| Formula | Symmetry | Case | Method | Remark | Result |
|---|---|---|---|---|---|
| HfZr<sub>2</sub>O | Pnna | - | PBEsol | - | density of states within about 0.4 eV of the Fermi level 0.577 states/eV per atom |
| (11-20) TiMo<sub>2</sub> surface | P-3m1 | thickness t = 8.8 Å | r²SCAN | - | mean distance to the nearest neighbour 2.586 Å; distance between the film's outermost nuclei 6.669 Å; shortest distance between two atoms 2.540 Å |
| HfTaSnS<sub>6</sub> | P3m1 | neutral tantalum-site vacancy (V<sub>Ta</sub>), 36-atom supercell | r2SCAN+D3(BJ) | - | density of states within about 0.4 eV of the Fermi level 0.190 states/eV per atom |
| TaMo<sub>3</sub>CN<sub>3</sub> | P3m1 | neutral carbon antisite on the nitrogen site (C<sub>N</sub>) (site 2 of 3), 32-atom supercell | r²SCAN | - | mean outward shift of the defect site's first shell of neighbours -0.034 Å; largest shift of a host atom 0.087 Å |
| GaAl<sub>3</sub>P<sub>3</sub>As | Pm | neutral aluminum antisite on the phosphorus site (Al<sub>P</sub>) (next to 3 Al and 1 Ga), 32-atom supercell | r²SCAN | doubtful: the moment doesn't fit the electron count, so bands are partly filled on this k-mesh | net spin moment of the cell 1.499 μB; largest spin moment on one atom 0.140 μB |
| NbRuP | Pnma | - | LDA | - | density of states within about 0.4 eV of the Fermi level 0.440 states/eV per atom |
| Pd7AuIn4 | Cm | middle pair | r²SCAN | - | lattice constant a 11.38 Å; lattice constant b 8.463 Å; lattice constant c 10.02 Å; shortest distance between the two Au atoms 3.634 Å |
| MnHfF<sub>6</sub> | Fm-3m | neutral hafnium-site vacancy (V<sub>Hf</sub>), 32-atom supercell | r²SCAN | - | mean outward shift of the defect site's first shell of neighbours 0.369 Å; largest shift of a host atom 0.369 Å |
| Ba2CaB2S6 | C2/m | (100) surface, 14.9 Å film | HSE06 | - | electron affinity 1.9 eV |
| (11-20) In<sub>4</sub>AlN<sub>2</sub>As<sub>3</sub> surface | R3m | thickness t = 5.9 Å | HSE06 | doubtful: it includes the strain energy of another functional's geometry | surface energy 0.5 J/m² |
| Hf<sub>3</sub>RhPd<sub>2</sub>Al<sub>3</sub> | - | thin (10-10)-oriented layer, ca. 12 Å thick, in the ordered crystal's own setting | HISS | - | density of states within about 0.2 eV of the Fermi level 0.498 states/eV per atom |
| Co2B2O5 | P-1 | Fe substituting for Co (site 2 of 2), 1 in 8 | r²SCAN | - | net spin moment of the cell 25 μB; largest spin moment on one atom 3.559 μB |
| WC-type WN | - | substitutional yttrium on the tungsten site (Y<sub>W</sub>), 1 out of 18 | PET-MAD-S 1.6 (machine-learned potential) | - | substitution energy -2.9 eV |
| scheelite-type CaMoO<sub>4</sub> | - | substitutional nitrogen on the oxygen site (N<sub>O</sub>), 6.25% N doping | r²SCAN | - | net spin moment of the cell 1 μB; largest spin moment on one atom 0.533 μB |
| Cu2ZnSiS4 | Pmn21 | - | r²SCAN | - | energy of formation -0.7 eV per atom |
| Pt<sub>4</sub>NiAlCo<sub>4</sub> | Cmmm | - | PBEsol | - | bulk modulus 231 GPa |
| CoTi<sub>2</sub>Se<sub>4</sub> | C2/m | - | HSE06 | - | calculated band gap 0.0 eV |
| Pt2Co3NiCu6 | Cm | - | r²SCAN | - | net moment 0.5 μB per atom |
| BaSr<sub>3</sub>Sb<sub>2</sub>O | I4mm | - | HSE06 | - | elastic constant C44 23.08 GPa; Poisson's ratio (Hill average) 0.223; longitudinal speed of sound in a polycrystal 3.889 km/s; transverse speed of sound in a polycrystal 2.321 km/s; elastic Debye temperature 240.9 K |
| Cu<sub>4</sub>Al<sub>3</sub> | R-3 | - | HSE06 | - | density of states within about 0.4 eV of the Fermi level 0.135 states/eV per atom |
| Y4Sb2PBi | P4/mmm | - | LAK | doubtful: it includes the strain energy of another functional's geometry | energy of formation -1.2 eV per atom |
| Sr2Pd4Zn5 | Fmmm | - | r2SCAN+SOC | - | density of states within about 0.4 eV of the Fermi level 0.342 states/eV per atom |
| BaAu<sub>2</sub>InSn | I-4m2 | - | PBEsol | - | elastic constant C33 87.99 GPa; elastic constant C44 31.01 GPa; Poisson's ratio (Hill average) 0.345; longitudinal speed of sound in a polycrystal 3.136 km/s; transverse speed of sound in a polycrystal 1.527 km/s; elastic Debye temperature 173.5 K |
| MnIn2S2Se2 | Cm | Cu substituting for Mn, 1 in 4 | r²SCAN | doubtful: it includes the strain energy of another functional's geometry | substitution energy 1.9 eV |